Cs2PbI2Br2 (space group I4/mmm) was studied in r2SCAN+rVV10, where its magnetization M equals 0.0 Bohr magnetons per atom. K3CuAu2As2 (space group C2/m) was studied in r2SCAN+rVV10, where its magnetization M equals 0.0 Bohr magnetons per atom.